Simulation summary

YNiAl5 (P4/mmm); r2SCAN; total magnetic moment per atom 0.00 μB/atom
CaAgIn4 (Cmcm); revTPSS; total magnetic moment per atom 0.00 μB/atom
Ti3Rh2Cd3 (P4/mmm); r2SCAN (remark: the magnetic order is undecided); total magnetic moment per atom 0.00 μB/atom
GaAlN2 (P3m1); r2SCANh; total magnetic moment per atom 0.00 μB/atom
Nb3SiC (Cmcm); r2SCAN; total magnetic moment per atom 0.00 μB/atom
Sr3CuAu2 (Cmcm); r2SCAN+rVV10; total magnetic moment per atom 0.00 μB/atom
FeB4 (Pnnm); r2SCAN+rVV10 (remark: the magnetic order is undecided); total magnetic moment per atom 0.03 μB/atom
Sr2Ga2O5 (Ima2); r2SCAN+rVV10; total magnetic moment per atom 0.00 μB/atom
Sc2BiTe (Pbcm); r2SCAN; total magnetic moment per atom 0.00 μB/atom
TiGaAl2 (P4/mmm); r2SCAN; total magnetic moment per atom 0.00 μB/atom
CaTi3O7 (Pnma); r2SCAN+U; total magnetic moment per atom 0.00 μB/atom
TaRh5Ga4 (P4/mmm); r2SCAN; total magnetic moment per atom 0.00 μB/atom
MgPd8Zn2 (C2/m); r2SCAN; total magnetic moment per atom 0.00 μB/atom
Ni2CrSe4 (Imma); r2SCAN; total magnetic moment per atom 0.34 μB/atom
4BS (P2_1/c); HSE06; total magnetic moment per atom 0.00 μB/atom
CdBe4Te5 (I-4); r2SCAN+rVV10; total magnetic moment per atom 0.00 μB/atom
PbMg8Hg3Se12 (P1); HSEsol; total magnetic moment per atom 0.00 μB/atom
SmCu6In6 (Immm); r2SCAN (remark: 4f moments left out); total magnetic moment per atom 0.00 μB/atom
NaPrSe2 (R-3m); r2SCAN+rVV10 (remark: 4f moments left out); total magnetic moment per atom 0.00 μB/atom
Pd15SnB8 (Cm); r2SCAN; total magnetic moment per atom 0.00 μB/atom
YHf2B6 (P6/mmm); r2SCAN; total magnetic moment per atom 0.00 μB/atom
Na2Sn2Se3 (C2/c); r2SCAN+rVV10; total magnetic moment per atom 0.00 μB/atom
NbWS4 (Pmmn); r2SCAN+D4; total magnetic moment per atom 0.00 μB/atom
Cu2CdSiSe3S (Cm); HSE06+D3; total magnetic moment per atom 0.00 μB/atom